{"formula": "P42/nmc-phase ZrO2 with 3.12% Y and 3.12% Ga cation substitution, compensated by vacancies on 1.56% of the O sites", "case": "unstressed, disorder represented by a single Zr30YGaO63 quasirandom cell", "xc": "HSE", "remark": "not checked against measurements", "shortest pseudocubic lattice parameter [Å]": 5.079, "second-longest pseudocubic lattice parameter [Å]": 5.083, "pseudocubic long-axis length [Å]": 5.189}
{"formula": "tetragonal polymorph of ZrO2 (P42/nmc) with 12.5% of its cation sites taken by Lu and 12.5% by Ta", "case": "unstressed, disorder represented by a single Zr24Lu4Ta4O64 quasirandom cell", "xc": "r2SCAN+rVV10", "remark": "not checked against measurements", "shortest pseudocubic lattice parameter [Å]": 5.091, "second-longest pseudocubic lattice parameter [Å]": 5.108, "pseudocubic long-axis length [Å]": 5.187}
{"formula": "Al-doped monoclinic HfO2 (P21/c) with Al on 6.25% of cation sites and charge-compensating vacancies on 1.56% of O sites", "case": "coherent with the (001) plane of the polar phase at 0% biaxial strain, in its own most stable orientation, one SQS supercell (Hf30Al2O63)", "xc": "r2SCAN+rVV10", "remark": "not checked against measurements", "shortest pseudocubic lattice parameter [Å]": 4.998, "second-longest pseudocubic lattice parameter [Å]": 5.223, "pseudocubic long-axis length [Å]": 5.241}
{"formula": "tetragonal ZrO2:Ge (P42/nmc, Ge at 6.25% of cations)", "case": "coherent with the (111) plane of the polar phase at +2% biaxial strain, in its own most stable orientation, one SQS supercell (Zr30Ge2O64)", "xc": "DFT-LDA", "remark": "not checked against measurements; the tetragonal cell is distorted, and is tetragonal only on average", "shortest pseudocubic lattice parameter [Å]": 5.045, "second-longest pseudocubic lattice parameter [Å]": 5.070, "pseudocubic long-axis length [Å]": 5.178}
{"formula": "tetragonal Hf0.5Zr0.5O2:Si (P42/nmc, Si at 3.12% of cations)", "case": "unstressed, disorder represented by a single Zr16Hf15SiO64 quasirandom cell", "xc": "GGA-PBEsol", "remark": "not checked against measurements", "shortest pseudocubic lattice parameter [Å]": 5.050, "second-longest pseudocubic lattice parameter [Å]": 5.052, "pseudocubic long-axis length [Å]": 5.165}
{"formula": "tetragonal (P42/nmc) HfO2 with Al on 12.5% of the cation sites and Ta on 12.5% of the cation sites", "case": "stress-free, one quasi-random Hf24Al4Ta4O64 cell", "xc": "r²SCAN", "remark": "not checked against measurements; the tetragonal cell is distorted, and is tetragonal only on average", "shortest pseudocubic lattice parameter [Å]": 5.011, "second-longest pseudocubic lattice parameter [Å]": 5.049, "pseudocubic long-axis length [Å]": 5.241}
{"formula": "Er-doped monoclinic HfO2 (P21/c) with Er on 18.8% of cation sites and charge-compensating vacancies on 4.69% of O sites", "case": "unstressed, disorder represented by a single Hf26Er6O61 quasirandom cell", "xc": "GGA-PBEsol", "remark": "not checked against measurements", "shortest pseudocubic lattice parameter [Å]": 5.168, "second-longest pseudocubic lattice parameter [Å]": 5.194, "pseudocubic long-axis length [Å]": 5.310}
{"formula": "monoclinic (P21/c) HfO2", "case": "clamped to the polar phase's (001) plane at +3% biaxial strain, in its own lowest orientation", "xc": "r²SCAN", "remark": "not checked against measurements", "shortest pseudocubic lattice parameter [Å]": 5.089, "second-longest pseudocubic lattice parameter [Å]": 5.181, "pseudocubic long-axis length [Å]": 5.404}
{"formula": "t-Hf0.5Zr0.5O2:Mg (P42/nmc) with 3.12% Mg on the cation sublattice and 1.56% charge-compensating V_O on the O sublattice", "case": "unstressed, disorder represented by a single Zr16Hf15MgO63 quasirandom cell", "xc": "DFT-LDA", "remark": "not checked against measurements", "shortest pseudocubic lattice parameter [Å]": 5.016, "second-longest pseudocubic lattice parameter [Å]": 5.017, "pseudocubic long-axis length [Å]": 5.092}
{"formula": "monoclinic (P21/c) HfO2 with Al on 3.12% of the cation sites and Ta on 3.12% of the cation sites", "case": "stress-free, one quasi-random Hf30AlTaO64 cell", "xc": "r2SCAN+rVV10", "remark": "not checked against measurements", "shortest pseudocubic lattice parameter [Å]": 5.078, "second-longest pseudocubic lattice parameter [Å]": 5.155, "pseudocubic long-axis length [Å]": 5.264}
{"formula": "antipolar Pbca-ZrO2 with 3.12% of the host cations replaced by strontium and 1.56% of the oxygen sites left vacant to compensate", "case": "coherent with the (001) plane of the polar phase at -2% biaxial strain, in its own most stable orientation, one SQS supercell (Zr31SrO63)", "xc": "r²SCAN", "remark": "not checked against measurements", "shortest pseudocubic lattice parameter [Å]": 4.976, "second-longest pseudocubic lattice parameter [Å]": 5.191, "pseudocubic long-axis length [Å]": 5.295}
{"formula": "P21/c monoclinic phase of ZrO2 with Ti dopants occupying 6.25% of cation sites", "case": "coherent with the (001) plane of the polar phase at -1% biaxial strain, in its own most stable orientation, one SQS supercell (Zr30Ti2O64)", "xc": "GGA-PBEsol", "remark": "not checked against measurements", "shortest pseudocubic lattice parameter [Å]": 4.980, "second-longest pseudocubic lattice parameter [Å]": 5.196, "pseudocubic long-axis length [Å]": 5.307}